r2SCAN meta-GGA gives the (12-32) face of Cu3RuO6 (space group R-3, #148) a work function of 5.92 eV.

r2SCAN meta-GGA gives the (11-22) face of C14 MoFe2 a work function of 4.34 eV.

r2SCAN meta-GGA gives the (1 1 1) face of Zr2Ir (space group I4/mcm, #140) a surface energy of 2.06 J/m2.

r2SCAN+U gives Cr5(PO4)4 (space group P-1, #2) (remark: without scattering by spins) a lattice thermal conductivity along a at 300 K by the Boltzmann equation in r2SCAN+U of 3.68 W/(m K), a lattice thermal conductivity along b at 300 K by the Boltzmann equation in r2SCAN+U of 3.69 W/(m K), a lattice thermal conductivity along c at 300 K by the Boltzmann equation in r2SCAN+U of 3.17 W/(m K), a lattice thermal conductivity in its best direction at 300 K by the Boltzmann equation in r2SCAN+U of 4.11 W/(m K) and a mean lattice thermal conductivity with one isotope of each element at 300 K by the Boltzmann equation in r2SCAN+U of 3.61 W/(m K).

HSE06 hybrid DFT predicts that pyrochlore Sm2Sn2O7 (remark: 4f levels left out) has a computed least direct gap of 4.50 eV.

r2SCAN+rVV10 predicts that BaIn (space group Cmcm) has a computed band gap of 0.00 eV.

r2SCAN meta-GGA predicts that HgCd4Te5 (space group I-4) has an electronic permittivity by r2SCAN of 8.48.

r2SCAN meta-GGA predicts that antifluorite Rb2O (space group Fm-3m) has a formation energy of -1.06 eV/atom. As measured, Rb2O (Fm-3m) has a formation enthalpy of -78.9 kcal/mol, or -1.14 eV/atom (marked doubtful in source).